First-principles data

AsGa, Be<sub>Ga</sub>, most favourable atomic arrangement for each defect charge | DD-r2SCAN | V<sub>rel</sub> (q = -1, E<sub>F</sub> = VBM): -12.4 Å3 | trace of the relaxation volume tensor for q = -1, E<sub>F</sub> at the CBM: -30.6 Å3 | strain derivative of the defect formation energy, dE_f/dε, for biaxial tension in the (001) plane, q = -1, E<sub>F</sub> at the VBM: 66 meV/% | strain derivative of the defect formation energy under uniaxial tension along [110], charge state -1, Fermi level at the VBM: 33 meV/%